Simulation summary

compound & space group & method & remark & result \\
\hline
GaAl$_2$BO$_6$ & Pnma & r2SCAN & - & magnetic moment 0.0 μB per atom \\
Ba$_4$YBi$_2$SbO$_{12}$ & P4/mmm & G₀W₀@r²SCAN & may be a smaller cell's indirect gap & theoretical E$_g$^dir (G0W0, no excitonic effects) 2.27 eV \\
Pb$_2$MgMoO$_6$ & Pnma & Meep, on r²SCAN+U with the gap of HSE06 & - & 248 nm extinction ratio as a wire-grid polarizer 27.8 dB; transmission of the wire grid at 248 nm 47 % \\
SbSiSe$_3$ & R-3 & HSE06+D3 & - & theoretical bandgap 0.8 eV \\
CrMoF$_6$ & R-3 & r²SCAN+U+rVV10 & - & density 4.40 g cm⁻³; E$_{compound}$ − E$_{competing}$ phases -6 meV atom⁻¹ \\
Zn$_3$GaAl$_3$ & R-3 & r2SCAN & - & magnetic moment 0.0 μB per atom \\
RbK2AgAl4O8 & P2_12_12_1 & HSE06 & - & theoretical direct gap E$_g$^dir 4.39 eV \\
Pb$_2$TeI$_2$ & R-3m & HSE06 & - & theoretical direct gap E$_g$^dir 2.00 eV; bandgap calculated with spin–orbit coupling (SOC) 1.08 eV \\